Calculated properties

DFT-PBEsol run on Nb3MnFe2 in P4/mmm finished: frequency of the lowest Γ-point optical mode (negative values denote imaginary frequencies) = 86.11 cm^-1
DFT-PBEsol run on ScRhIn5 in P4/mmm, +1% uniaxial strain along [100] finished: calculated E_gap = 0.00 eV
vdW-DF-C09 run on Cu4Zn5 in I4/mmm, +2% biaxial strain in the (001) plane, other dimensions held finished: mean density of states in a window of roughly ±0.2 eV centred on EF = 0.221 states/eV per atom
r2SCAN+D3(BJ) run on HfZr2S5Te in P1, (001) biaxial strain, ε∥ = +2%, ε⊥ = 0 (remark: doubtful) finished: average electron effective mass = 0.75 m₀
DFT-r2SCAN run on PtPd7 in Cmmm finished: length of lattice vector a = 5.522 Å, cell length b = 11.06 Å, lattice constant c = 3.930 Å, density = 13.00 g/cm3, average nearest-neighbor distance = 2.756 Å, shortest Pd nearest-neighbour distance = 2.750 Å
rev-vdW-DF2 run on Sn2TeSe6 in C2/m finished: cell volume per atom = 26.9 Å³/atom
TM run on InAlTe2 in R-3m finished: cell volume per atom = 27.3 Å³/atom
EV93 run on Ta2S5 in C2/c finished: hole effective mass (harmonic mean over directions) = 0.508 m₀
TASK run on NaTaO3 in Pm-3m, on the lattice of NaUO3 (remark: doubtful) finished: average electron effective mass = 0.53 m₀
MACE-MPA-0 (machine-learned potential) run on LuSiNO2 in Imma finished: frequency of the lowest Γ-point optical mode (negative values denote imaginary frequencies) = -94.33 cm^-1
PET-OMat-S (machine-learned potential) run on Ru2V2CN3 in Cmmm finished: formation energy from the elements = -0.03 eV/atom
DFT-HSE06 run on La3AuN3 in P4/mmm finished: calculated E_gap = 0.00 eV
ωB97X run on MgCdZn2Te4 in Amm2 finished: calculated minimum direct energy gap = 6.215 eV
SOGGA11-X run on carbon disulfide in Pa-3 finished: calculated minimum direct energy gap = 6.187 eV
evGW0@r2SCAN run on Ba3Sc2Bi4 in C2/m, (100) biaxial strain, ε = -1.5% (remark: doubtful: the step to a band edge, which was taken from another method's bands, may not hold here) finished: calculated E_gap = 0.96 eV
WC run on PbHgTe2 in C2/m finished: calculated E_gap = 0.00 eV